Simulation summary

| Compound | Symmetry | Method | Result |
|---|---|---|---|
| AlZnAu4Sc2 | P-3m1 | r2SCAN meta-GGA | net magnetic moment μ 0.00 μ_B/atom |
| Ni2CoMnSi2 | P-3m1 | r2SCAN meta-GGA | atomic volume 11.2 A^3/atom |